Formula; Symmetry; Method; Remark; Result; experimental value
UCoNi; Imma; r2SCAN meta-GGA; -; "max. atomic moment 1.46 Bohr magnetons; saturation magnetization 0.00 T; magnitude of the spin polarization at the Fermi level 0.00 %; energy gain of the FM state over the most stable alternative spin configuration -4 meV per magnetic atom"; -
ScFe2B2; Cmmm; r2SCAN meta-GGA; -; "max. atomic moment 1.77 Bohr magnetons; saturation magnetization 0.00 T; magnitude of the spin polarization at the Fermi level 0.00 %; energy gain of the FM state over the most stable alternative spin configuration -41 meV per magnetic atom"; -
CrO(OH); Pmn21; r2SCAN+U; -; "max. atomic moment 2.41 Bohr magnetons; saturation magnetization 0.00 T; energy gain of the FM state over the most stable alternative spin configuration -3 meV per magnetic atom"; -
orthorhombic MgV2Mo2S8; Imm2, no. 44; r2SCAN meta-GGA; -; "max. atomic moment 1.64 Bohr magnetons; saturation magnetization 0.00 T; energy gain of the FM state over the most stable alternative spin configuration -11 meV per magnetic atom"; -
trigonal MnCr2O8; P-3, no. 147; r2SCAN+U; the magnetic order is undecided; "max. atomic moment 2.53 Bohr magnetons; saturation magnetization 0.24 T; energy gain of the FM state over the most stable alternative spin configuration 0.0 meV per magnetic atom"; -
orthorhombic MnFe14Ge; Cmmm, no. 65; r2SCAN meta-GGA; -; "max. atomic moment 3.08 Bohr magnetons; saturation magnetization 2.41 T; magnitude of the spin polarization at the Fermi level 48 %; energy gain of the FM state over the most stable alternative spin configuration 15 meV per magnetic atom"; -
cubic AlCr4Se8; F-43m, no. 216; r2SCAN meta-GGA; -; "max. atomic moment 2.85 Bohr magnetons; saturation magnetization 0.45 T; magnitude of the spin polarization at the Fermi level 100 %; energy gain of the FM state over the most stable alternative spin configuration 15 meV per magnetic atom"; -
V2O3; C2/c; r2SCAN+U; the magnetic order is undecided; "max. atomic moment 1.46 Bohr magnetons; saturation magnetization 0.00 T"; ordered moment 1.25 μB (monoclinic, for V, antiferromagnetic phase)
Ruddlesden-Popper Sr3Cr2O7; -; r2SCAN meta-GGA; -; "max. atomic moment 1.59 Bohr magnetons; saturation magnetization 0.00 T; magnitude of the spin polarization at the Fermi level 0.00 %"; -